First-principles data

| Compound | Space group | System | Functional | Result |
|---|---|---|---|---|
| CsSnSe$_{3}$ (010) surface | P$\bar{1}$ | - | r2SCAN+rVV10 | E$_{vac}$ − E$_{VBM}$ 4.72 eV |
| Ag2HgSnTeSe3 | P1 | (100) surface | DFT-r2SCAN | surface energy per unit area 0.23 J m⁻² |
| PrMg2Cu9 | P63/mmc | - | DFT-r2SCAN | heat of formation -0.15 eV/atom |
| Mg$_{5}$Au$_{4}$Ge | C2/m | - | DFT-r2SCAN | heat of formation -0.49 eV/atom |
| AgC$_{3}$O$_{5}$N$_{5}$ | P2$_{1}$/c | - | DFT-r2SCAN | modulus of rigidity (G) 7 GPa; Young's modulus 17 GPa |
| Rb$_{3}$PSe$_{4}$ | I$\bar{4}$3m | - | G0W0 from r2SCAN (with r2SCAN's spin-orbit coupling added) | computed direct bandgap E$_{g}$,dir (G0W0 with SOC) 3.70 eV; computed G₀W₀+SOC gap difference E$_{g}$(direct) − E$_{g}$(fundamental) 0.00 eV |
| paraelectric LiNbO$_{3}$ | - | - | r2SCAN+rVV10 | electron DOS mass 2.51 m_e; m*$_{DOS}$,h 7.42 m_e; closest approach in energy of the next band to the lowest conduction band in the vicinity of the CBM 0.00 eV; m*$_{e}$ along the lightest axis 0.51 m_e; electron effective mass in the heaviest direction 0.76 m_e; abs(E$_{c}$↑ − E$_{c}$↓) 0.00 eV |
| MgCoGe | P4/nmm | - | DFT-r2SCAN | heat of formation -0.21 eV/atom |